AuRbIBr2 (space group P-1), neutral Br-site vacancy (V_Br) (4-fold site), 30-atom supercell, elemental reference states by PET-MAD-S 1.6 (machine-learned potential) (remark: doubtful) => formation energy 1.1 eV
NbSSe (space group P3m1), neutral S-site vacancy (V_S) (site 1 of 4), 36-atom supercell, elemental reference states by PBE+D3(BJ) => formation energy 3.0 eV
dhcp Al, neutral interstitial H (H_i), 48-atom supercell, elemental reference states by r²SCAN+D4 => formation energy 0.8 eV
B20 NiSi (space group P213), neutral Ni vacancy, 32-atom cell, Si-rich by DFT (LDA) (remark: doubtful: it includes the strain energy of another functional's geometry) => formation energy 0.4 eV
ordered Mg0.5Cd0.25Zn0.25Te (space group P3m1), neutral interstitial Li (Li_i), 32-atom supercell, elemental reference states by DFT (PBE) => formation energy 0.2 eV
Ti4Pt4Ge3Si (space group Amm2), neutral Ti vacancy (site 1 of 3), 24-atom cell, from the pure elements by DFT (PBE) (remark: doubtful: it includes the strain energy of another functional's geometry) => formation energy 3.9 eV
CaI2 (space group Pnnm), neutral interstitial H (H_i), supercell of 24 atoms, under calcium-rich conditions by DFT (LDA) (remark: doubtful: it includes the strain energy of another functional's geometry) => formation energy 1.9 eV
Li15Si4 (space group I-43d), neutral Li-site vacancy (V_Li) (13-fold site), supercell of 38 atoms, under lithium-rich conditions by PET-OMAD-S (machine-learned potential) => formation energy 1.2 eV
ordered In0.5Ga0.5N (space group P3m1), neutral N-site vacancy (V_N) (next to 1 Ga and 3 In), 36-atom supercell, elemental reference states by DFT (PBEsol) => formation energy 1.5 eV
ordered Mg0.4Cd0.2Zn0.4O (space group Cm), neutral Mg-site vacancy (V_Mg) (site 2 of 2), 30-atom supercell, elemental reference states by DFT (PBEsol) => formation energy 8.3 eV
Bi5SbTe9, neutral Te-site vacancy (V_Te) (site 7 of 9) in a sheet, 30-atom supercell, elemental reference states by PET-OMAD-S (machine-learned potential) => formation energy 1.3 eV
HfZrCN (space group P3m1), neutral Hf vacancy, 36-atom cell, from the pure elements by DFT (r2SCAN) => formation energy 6.3 eV
CrN (space group I4/mmm), neutral Cr vacancy, 32-atom cell, Cr-rich by DFT (LDA) => formation energy 0.9 eV
fcc Cu, neutral interstitial H (H_i), 27-atom supercell, elemental reference states by AM05 (remark: doubtful: it includes the strain energy of another functional's geometry) => formation energy 0.4 eV
Ge5Si (space group P63mc), neutral Li interstitial, 48-atom cell, Ge-rich by DFT (PBEsol) (remark: doubtful: it includes the strain energy of another functional's geometry) => formation energy -0.2 eV
BeGeAs2 (space group P3m1), neutral interstitial H (H_i), 36-atom supercell, elemental reference states by PET-OMat-S (machine-learned potential) => formation energy 0.6 eV